Calculated properties

1. Cs2ClBr [P4/mmm]: PET-OMAD-S (machine-learned potential) volume 43.8 Å^3/atom
2. GeSb2S4 [R3m]: HSEsol calculated widest gap in the density of states around EF 0.284 eV, calculated HOMO-LUMO energy gap ΔEHL 0.284 eV
3. InGa6As2Sb5 [R3m]: PET-MAD-S 1.6 (machine-learned potential) stiffness matrix element C44 25.90 GPa, νH 0.257, Vickers hardness HV from an empirical formula 4.463 GPa
4. MgHg4S5 [I-4m2], (100) surface, 8.3 Å film: PBE+D3 calculated electronic band gap 1.30 eV
5. WMoO6 [P4mm], Nb substituting for W (Nb_W), 1 out of 4: DFT (PBEsol) substitutional energy 0.17 eV
6. (1 1 0) cubic boron nitride surface, 7.6 Å thick: DFT (PBEsol) surface energy 3.15 J m⁻²
7. HfTiSi4 [Amm2]: PET-OMAD-S (machine-learned potential) bulk modulus B 133 GPa
8. cristobalite-type germanium dioxide [P41212], Bi substituting for Ge (Bi_Ge), 1 out of 8: DFT (PBE) lattice constant a 5.157 Å, c lattice constant 7.667 Å, average bond length at the dopant site (4 nearest neighbors) 2.127 Å, relative variation of the volume per atom 7.995 %
9. AgCuIn4 [I422], Mg substituting for Ag (Mg_Ag), 1 out of 4: DFT (PBE) lattice constant a 6.821 Å, c lattice constant 5.703 Å, average bond length at the dopant site (10 nearest neighbors) 2.936 Å, relative variation of the volume per atom 0.941 %
10. In2GaAl3N6 [P31m]: PBE+D3 hole effective mass (harmonic mean over directions) 0.490 m₀, energy of mixing ΔE_mix (reference states: GaAlN2 and InAlN2, both in space group P3m1) -4.871 meV atom⁻¹
11. Ta2NbWO8 [Pmmm]: rSCAN calculated electronic band gap 0.00 eV
12. H4MgCdO4 [C2/m]: r2SCAN+D3(BJ) volume 8.7 Å^3/atom